1. lead(II) oxide (Pnma), 2D form, N = 2 layers: r2SCAN+rVV10 average distance from each atom to its closest neighbor 2.223 angstrom, vertical height h between the lowest and highest atoms 8.876 angstrom, mean interlayer distance 6.095 angstrom
2. HfTa2Rh3Zn6 (Cmm2): HSE12 calculated VBM–CBM gap 0.00 eV